* TiMo4Ge3 (#139): DFT-r2SCAN elastic stiffness coefficient c33 253.4 GPa, elastic stiffness coefficient c44 73.28 GPa, νH 0.353, vL (polycrystal) 5.483 km s⁻¹, transverse acoustic velocity vT in polycrystalline form 2.616 km s⁻¹, Debye characteristic temperature from elastic data 353.6 K